formula, functional, result
H|Si3|NC at +1.5% strain with 16×10¹² electrons per cm², "VASP (PBE, rigid bands)", Stark contribution to the band-gap shift -41 meV; gate bias 2.08 V; t_CET 1.74 nm
H|Ge1Si1|H at +1% strain with 8.4×10¹² holes per cm², r2SCAN meta-GGA, Stark contribution to the band-gap shift 17 meV; gate bias -0.903 V; t_CET 1.73 nm
"H–Si1Ge1–CN (ε = +1%, p_s = 2.45×10¹³ cm⁻²)", "Quantum ESPRESSO (PBE, charged gate)", Stark contribution to the band-gap shift -50 meV
CH3|Ge2|H with 11×10¹² holes per cm², "Our DFT code (LDA, rigid bands)", Stark contribution to the band-gap shift 2 meV; gate bias -0.244 V; t_CET 1.67 nm
Br|Ge1Si2|Br at +2% strain with 25×10¹² electrons per cm², "Our DFT code (LDA, rigid bands)", Stark contribution to the band-gap shift 57 meV; gate bias 0.894 V; t_CET 1.44 nm